Calculated properties

compound  space group  case  theory  result
trigonal Zn2Ti3N2  P-3m1, no. 164  (01-13)-oriented surface  r2SCAN meta-GGA  E_vac − EF 3.50 eV
triclinic Mg11TlSe8S4  P1, no. 1  -  HSEsol  calculated bandgap energy 1.05 eV
orthorhombic HfMgSi2O7  Imma, no. 74  -  r2SCAN meta-GGA  density 6.20 g/cc; E_hull (compound itself excluded from the hull) 127 meV atom⁻¹; E_coh 6.54 eV/atom
tetragonal AlIn2K3Te6  I4/mcm, no. 140  -  the study of doping limits (r²SCAN+rVV10, against HSE06's band edges)  CBM energy minus n-type Fermi-level pinning energy -0.11 eV